crystal & functional & remark & result \\
\hline
Ag$_{2}$SeO$_{4}$(001)/InGaO$_{3}$(0001) & r²SCAN+rVV10 with HSE06 band edges & - & ΔE$_{v}$ (Ag$_{2}$SeO$_{4}$ relative to InGaO$_{3}$) 0.0423 eV; ΔE$_{c}$ (Ag$_{2}$SeO$_{4}$ relative to InGaO$_{3}$) -1.22 eV \\
Th$_{2}$N$_{2}$Te(101)/SnO$_{2}$(110) & r²SCAN+rVV10 with HSE06 band edges & - & ΔE$_{v}$ (Th$_{2}$N$_{2}$Te relative to SnO$_{2}$) 3.35 eV; ΔE$_{c}$ (Th$_{2}$N$_{2}$Te relative to SnO$_{2}$) 2.54 eV \\
I41/a SrMoO4(001) on Pnma La2TiO5(100) & r²SCAN+rVV10 with HSE06 band edges & - & ΔE$_{v}$ (SrMoO$_{4}$ relative to La$_{2}$TiO$_{5}$) -1.34 eV; ΔE$_{c}$ (SrMoO$_{4}$ relative to La$_{2}$TiO$_{5}$) -1.26 eV \\
TiS$_{2}$(0001)/4H SiC(10-10) & r²SCAN+rVV10 with HSE06 band edges & - & ΔE$_{v}$ (TiS$_{2}$ relative to SiC) 1.59 eV; ΔE$_{c}$ (TiS$_{2}$ relative to SiC) -0.940 eV \\
Sr$_{4}$P$_{2}$O(001)/BaSe(100), lattice match 2 & r²SCAN+rVV10 with HSE06 band edges & - & ΔE$_{v}$ (Sr$_{4}$P$_{2}$O relative to BaSe) 1.44 eV; ΔE$_{c}$ (Sr$_{4}$P$_{2}$O relative to BaSe) 0.681 eV \\
Pnma CaMnO3(001) on R-3m NaN3(01-12) & r²SCAN+rVV10 with HSE06 band edges & - & ΔE$_{v}$ (CaMnO$_{3}$ relative to NaN$_{3}$) -0.357 eV; ΔE$_{c}$ (CaMnO$_{3}$ relative to NaN$_{3}$) -3.68 eV \\
ScPO$_{4}$(100)/NaHoS$_{2}$(0001) & r²SCAN+rVV10 with HSE06 band edges & 4f levels left out & ΔE$_{v}$ (ScPO$_{4}$ relative to NaHoS$_{2}$) -4.82 eV; ΔE$_{c}$ (ScPO$_{4}$ relative to NaHoS$_{2}$) -1.22 eV \\
BeTe(100)/ZnTe(100), lattice match 2 & r²SCAN+rVV10 with HSE06 band edges & - & ΔE$_{v}$ (BeTe relative to ZnTe) 0.0991 eV; ΔE$_{c}$ (BeTe relative to ZnTe) 0.449 eV \\